Calculated properties

GGA-PBEsol predicts that neutral nickel on the copper site (Ni_Cu) (next to 8 Cu and 4 Ni) in Co2Ni3Cu2 [#107] (35-atom simulation cell) has a DOS within ~0.4 eV of EF of 1.028 states/eV per atom, a spin polarization near EF of -58.61 %, a net magnetic moment of the simulation cell (spin only) of 25.39 Bohr magnetons and a highest spin moment of any atom of 1.716 Bohr magnetons.
DFT-LDA gives MnZnSnSe4 [Imma] a DOS within ~0.4 eV of EF of 0.329 states/eV per atom, a spin polarization near EF of 35.78 % and a highest spin moment of any atom of 4.423 Bohr magnetons.
r²SCAN+rVV10 predicts that In substituting for Te in Te [Pm-3m] (1 in 64) has a DOS within ~0.4 eV of EF of 0.558 states/eV per atom.
r²SCAN+rVV10 gives Pt substituting for Co in SrCoRuGe2 [I-4m2] (1 in 5) a DOS within ~0.4 eV of EF of 0.445 states/eV per atom.
HISS predicts that a neutral Zn interstitial in ScNiZn3 [Pm-3m] (30-atom cell) has a DOS within ~0.4 eV of EF of 0.307 states/eV per atom.
MGGAC gives Ni3CuAl6 [#156] a DOS within ~0.4 eV of EF of 0.216 states/eV per atom.
optPBE-vdW predicts that a neutral vacancy on the carbon sublattice (V_C) in NbMo3C2N2 [#187] (32-atom simulation cell) has a DOS within ~0.4 eV of EF of 0.346 states/eV per atom.
HSE gives a neutral vacancy on the hafnium sublattice (V_Hf) in HfZrMoZn [#216] (32-atom simulation cell) a DOS within ~0.4 eV of EF of 0.636 states/eV per atom.